[DFT-r2SCAN] Co2Al3Ga [Pn-3m]: volume per atom = 15 A^3/atom